Computed values

Task: estimate the DD-PBE0 on HSE06 geometries result for Cl replacing O next to Ta replacing Zr in monoclinic zirconia in P2_1/c (charge 0, spin 1, on the O site with 3 Zr at a mean 2.09 Å, about C1 symmetry, nucleus: Zr with 6 O at 2.03 to 2.26 Å and 1 Cl at 2.61 Å, 3.63 Å from the atom with the most spin) (remark: not checked against measurements; the sign means little, as η is near 1).
Answer: ⁹¹Zr quadrupole coupling constant CQ -36.3 MHz

Task: estimate the DD-PBE0 on HSE06 geometries result for Ga on Hf's site next to a vacancy of O in HfZrO4 in Pc (polar orthorhombic phase, Hf and Zr in alternate (001) planes, charge 0, spin 1/2, on the O site with 2 Hf and 1 Zr at a mean 2.11 Å, about C1 symmetry, nucleus: Zr with 6 O at 2.01 to 2.19 Å, 3.98 Å from the atom with the most spin) (remark: this charge is never the stable one).
Answer: ⁹¹Zr quadrupole coupling constant CQ -73.5 MHz and net unpaired spin inside the atomic Voronoi polyhedron 0.070 electrons

Q: What does PBEsol on HSE06 geometries give for Si replacing Hf next to Zr replacing Hf in monoclinic hafnium oxide in P2_1/c (charge +1, spin 1/2, about C1 symmetry, nucleus: Zr with 7 O at 2.01 to 2.52 Å, part of the defect, 4.1 Å from the atom with the most spin)?
A: The ⁹¹Zr quadrupole coupling constant CQ is -62.0 MHz and the net unpaired spin inside the atomic Voronoi polyhedron is 0.001 electrons.